Q: What does transition-state theory on RPBE with rev-vdW-DF2's prefactor give for a single Na adatom on clean tetragonal W2N(001) (β-Mo2N structure) (remark: the same calculation in r2SCAN+rVV10 missed its lab check on barriers; the surface is metastable, as it has a lower form; only a scale, as the barrier is under 3 kT)?
A: The hopping rate per path in the easiest direction at 250 °C is 1.2e+11 s⁻¹ and the hopping rate per path in the easiest direction at 400 °C is 2.3e+11 s⁻¹.

Q: What does r2SCAN ΔSCF on r2SCAN+rVV10 geometries give for a C atom (in C6H14NSi; bonded to 3 H and C; one of 2 alike) of reacted SiH3(NiPr2) (split into C6H14NSi (on N and Si), H (on Si) and 2 × H (on N)) on clean β-Si3N4(0001) slab (surface concentration Γ = 0.67 nm⁻²) (remark: not checked against measurements; the surface is metastable, as it has a lower form; other products may be lower)?
A: The C 1s binding energy minus that of C bonded to 3 H and C in gaseous SiH3(NiPr2) is -0.28 eV, the initial-state contribution to the C 1s core-level shift relative to C bonded to 3 H and C in gas-phase SiH3(NiPr2) is 0.67 eV and the ΔBE_final-state(C 1s) vs. C bonded to 3 H and C in SiH3(NiPr2)(g) is -0.95 eV.

Q: What does LAK on r2SCAN geometries give for GaP:Te (F-43m, N_Te = 3.9×10²⁰ cm⁻³, 1.56% of P sites) (non-SOC calculation, ordered array of neutral impurities, host at its undoped r2SCAN lattice constants) (remark: not checked against measurements)?
A: The number of free electrons donated by each dopant atom is 1.

Task: estimate the HSE06 result for a substitutional C impurity at the O site (CO) in HfO2 (No. 29) (on O bonded to 4 Hf at 2.18 Å on average, magnetization 0 μB per cell at charge +4 and 1 μB per cell at charge +3, not the lowest-energy form at charge +3) (remark: it has rearranged away from the named sites).
Answer: mass-weighted structural difference ΔQ = (Σ m_i ΔR_i²)^½ between charge states +4 and +3 5.83 amu^½ Å and maximum ionic displacement between the +4 and +3 charge states 0.31 Å

Q: What does r²SCAN give for an O atom (bonded to 2 Ga and 1 Zn; 3.55 Å from the defect) at an O vacancy with one H 2.5 Å away (charge -1; as H on metal; the missing O was bonded to 1 In and 2 Zn; the metals nearest to the vacant site are Zn at 1.2 Å, In at 1.9 Å, Zn at 2.8 Å, Ga at 3.1 Å and Ga at 3.4 Å) in reduced-density amorphous InGaZnO4 (ρ = 5.24 g cm⁻³) (remark: such values missed their lab check; a learned potential made the glass; metals trap two of the electrons, and in HSE06 such forms are almost never as stable as charge +1)?
A: The ¹⁷O NMR quadrupolar coupling parameter C_Q is 5.84 MHz and the asymmetry parameter of the nuclear quadrupole interaction is 0.35.

Task: estimate the r²SCAN result for F on O's site in amorphous In-Ga oxide (In:Ga = 3:1) (mean over sites) (remark: a learned potential made the glass; not checked against measurements; the sites that gave a value needn't be typical; some of the neutral vacancies are shallow in r2SCAN, and may ionise in a larger cell).
Answer: Fermi level, counted upwards from the conduction band minimum, at which the ion takes two electrons and parts into a neutral O vacancy and a distant ion (charge +1) 1.09 eV

Task: estimate the r2SCAN-D4//ωB97X-D3(BJ) result for the product complex of the gas-phase protolysis Nb((CH3)3CN)(N(CH3)2)3 + HI → Nb((CH3)3CN)(N(CH3)2)2I + HN(CH3)2 (singlet) (remark: not checked against measurements).
Answer: 298 K enthalpy referenced to the isolated reactants -152.1 kJ mol⁻¹

Q: What does r²SCAN give for a Ga atom (neighbours O at 1.85, 1.87, 1.87 and 1.90 Å; nearest metal Ga at 2.97 Å; 2.41 Å from the defect) at interstitial H (charge +1; as a hydroxyl; nearest metals Ga at 2.4 Å, Ga at 2.7 Å, Ga at 3.1 Å, Ga at 3.3 Å and Ga at 3.3 Å) in amorphous Ga2O3 (remark: such values missed their lab check; a learned potential made the glass)?
A: The ⁷¹Ga C_Q is 5.8 MHz and the asymmetry parameter of the nuclear quadrupole interaction is 0.35.

Q: What does HISS give for an O vacancy plus N close to the interface between orthorhombic-phase Hf0.5Zr0.5O2(100) and amorphous Al2O3 (depth in a-Al2O3 = 0.0 Å, relative to interface 1) (remark: one site in one model; shallow levels aren't counted; includes a wider rearrangement of the stack; a more oxidized form may be more stable; its depth differs with its charge)?
A: The equilibrium defect charge state for E_F at the orthorhombic Hf0.5Zr0.5O2 VBM is 5 e and the favoured charge state with the Fermi level at the conduction band edge of orthorhombic Hf0.5Zr0.5O2 is -1 e.

Task: estimate the rev-vdW-DF2 on r2SCAN+rVV10 geometries result for the reaction La-O + HCl → La-Cl + H-O of one molecule with one La-O bond in a-La2O3 (at one 2.82 Å bond picked as typical, with the attacked La bonded to 6 O, and the leaving O to 5 La at angles of 81°, 85°, 93° and 175° to the bond) (remark: the same calculation in r2SCAN+rVV10 missed its lab check on reaction energies; a learned potential made the glass; other bonds change too; the search is unsure in glasses with a metal; the molecule falls apart with no barrier; the attacked bond doesn't fully break).
Answer: reaction energy relative to the gas-phase molecule and the pristine glass (negative = exothermic) -1.55 eV

Task: estimate the r2SCAN+rVV10 result for the etch step (*Ge)3GeH + Cl2(g) → (*Ge)2GeHCl + *GeCl (Cl2 breaking the Ge-Ge back bond) on H/Ge(111) at a coverage of one H on every top-layer Ge atom (cell area 1.25 nm²) (remark: not checked against measurements).
Answer: product energy relative to the separated reactants at the best site found -0.40 eV

Q: What does PBEsol on HSE06 geometries give for Cd on Ga's site next to Mn on Ga's site in wurtzite GaN (P63mc) (charge -1, spin 2, about Cs symmetry, nucleus: Ga with 4 N at 1.95 Å, 3.18 Å from the atom with the most spin, mean of 2 alike) (remark: the isotropic part lacks core polarization)?
A: The A_iso(⁶⁹Ga) is 13.8 MHz and the Ga-69 dipolar hyperfine constant A_dip (A∥ = A_iso + 2A_dip) is 0.76 MHz.